Simulation summary

rhombohedral Ge₂Sn₃ (space group R3m) (+4.5% biaxial strain in the (0001) plane, other dimensions held) was studied in PET-OMAD-S (machine-learned potential) (remark: without LO-TO splitting), where its top zone-centre optical mode equals 203 cm^-1. orthorhombic PbSi₅ (space group Imm2) was studied in PET-OMAD-S (machine-learned potential) (remark: without LO-TO splitting), where its top zone-centre optical mode equals 484 cm^-1. rhombohedral CaLaAsTe (space group R3m) was studied in r2SCAN+D3(BJ) (remark: without LO-TO splitting), where its top zone-centre optical mode equals 208 cm^-1. rhombohedral TiV₂C₂ (space group R-3m) was studied in SevenNet-l3i5 (machine-learned potential) (remark: without LO-TO splitting), where its top zone-centre optical mode equals 548 cm^-1.